LaRhPtAl2 (space group P4/nmm), neutral La vacancy, 30-atom cell
functional: DFT-PBEsol
DOS within ~0.4 eV of EF: 0.537 states/eV per atom